When Y on Zr's site in HfZrO4 (Pc) (net spin 2 μB at charge +1 and 1 μB at charge 0) is calculated with r²SCAN + one-dimensional multiphonon theory with HSE06 coupling (remark: the same atoms are lower as another defect; one charge would lose its carrier to a band; the host also self-traps holes; from an extrapolated curve; such values missed their lab check badly, and real capture can be far faster), the direct multiphonon capture cross-section at 300 K (hole capture at charge 0) is 2.1e-18 cm². When interstitial N in monoclinic O2Zr (spin state with total moment 1 μB for defect charge +4 and 0 μB for defect charge +3, metastable form of the defect at charge +3) is calculated with HSE06 + one-dimensional multiphonon theory (remark: one charge is never the lowest (negative U); other routes probably dominate; such values missed their lab check badly, and real capture can be far faster), the direct multiphonon capture cross-section at 300 K (electron capture at charge +4) is 1.5e-23 cm², the direct multiphonon capture cross-section at 150 K (electron capture at charge +4) is 1.8e-24 cm², the direct multiphonon capture cross-section at 450 K (electron capture at charge +4) is 3e-22 cm², the direct multiphonon capture coefficient at 300 K (electron capture at charge +4) is 1e-16 cm³/s and the activation energy of the capture cross-section near 300 K (electron capture at charge +4) is 0.15 eV. We ran HSE06 + one-dimensional multiphonon theory on a vacancy–Fe defect pair (V_N–Fe_Ga) in alpha-GaN (μ_tot(q = +2) = 4 μB, μ_tot(q = +1) = 5 μB) (remark: such values missed their lab check badly, and real capture can be far faster) and found that its direct multiphonon capture cross-section at 300 K (hole capture at charge +1) is 4.4e-18 cm², its direct multiphonon capture cross-section at 150 K (hole capture at charge +1) is 1e-18 cm², its direct multiphonon capture cross-section at 450 K (hole capture at charge +1) is 7.9e-18 cm², its direct multiphonon capture coefficient at 300 K (hole capture at charge +1) is 4.4e-11 cm³/s and its activation energy of the capture cross-section near 300 K (hole capture at charge +1) is 0.04 eV. We ran DD-r²SCAN + one-dimensional multiphonon theory with HSE06 coupling on a Co dopant on a Ti site in anatase O2Ti (I4_1/amd, tetragonal) (spin state with total moment 3 μB for defect charge 0 and 4 μB for defect charge -1, metastable form of the defect at charge 0) (remark: the same atoms are lower as another defect; a lower electronic state was found; the host also self-traps holes; from an extrapolated curve; such values missed their lab check badly, and real capture can be far faster) and found that its direct multiphonon capture cross-section at 300 K (hole capture at charge -1) is 1.1e-14 cm². When a vacancy–Ca defect pair (V_Ga–Ca_Ga) in β-Ga2O3 (Ga sites with 4 O ligands, mean bond length 1.84 Å, and 6 O ligands, mean bond length 2.00 Å, net spin moment 1 μB when the charge is +1 and 2 μB when it is 0) is calculated with HSE06 + one-dimensional multiphonon theory (remark: the same atoms are lower as another defect; the spin is unsure; may be a broken-symmetry spin state; the host also self-traps holes; such values missed their lab check badly, and real capture can be far faster), the direct multiphonon capture cross-section at 300 K (hole capture at charge 0) is 1.2e-15 cm², the direct multiphonon capture cross-section at 150 K (hole capture at charge 0) is 1.9e-15 cm², the direct multiphonon capture cross-section at 450 K (hole capture at charge 0) is 8.4e-16 cm², the direct multiphonon capture coefficient at 300 K (hole capture at charge 0) is 7.1e-09 cm³/s and the activation energy of the capture cross-section near 300 K (hole capture at charge 0) is -0.02 eV. We ran HSE06 + one-dimensional multiphonon theory on a N–B defect pair (N_Si–B_Si) in diamond cubic Si (μ_tot(q = 0) = 0 μB, μ_tot(q = -1) = 1 μB) (remark: such values missed their lab check badly, and real capture can be far faster) and found that its direct multiphonon capture cross-section at 300 K (electron capture at charge 0) is 1.4e-14 cm², its direct multiphonon capture cross-section at 150 K (electron capture at charge 0) is 1.5e-14 cm², its direct multiphonon capture cross-section at 450 K (electron capture at charge 0) is 1.4e-14 cm², its direct multiphonon capture coefficient at 300 K (electron capture at charge 0) is 2.9e-07 cm³/s and its activation energy of the capture cross-section near 300 K (electron capture at charge 0) is 0.00 eV. We ran r²SCAN + one-dimensional multiphonon theory with HSE06 coupling on a H–Mg defect pair (H_i–Mg_Al) in α-Al2O3 (spin state with total moment 0 μB for defect charge 0 and 1 μB for defect charge -1, metastable form of the defect at charge 0) (remark: one charge is never the lowest (negative U); one vibration describes it poorly; from an extrapolated curve; such values missed their lab check badly, and real capture can be far faster) and found that its direct multiphonon capture cross-section at 300 K (electron capture at charge 0) is 5.3e-21 cm². We ran DD-r²SCAN + one-dimensional multiphonon theory with HSE06 coupling on a F–Si defect pair (F_i–Si_C) in 4H-CSi (at the h site of C, total magnetic moment 1 μ_B for q = 0 and 0 μ_B for q = -1) (remark: one charge is never the lowest (negative U); such values missed their lab check badly, and real capture can be far faster) and found that its direct multiphonon capture cross-section at 300 K (electron capture at charge 0) is 1.1e-21 cm².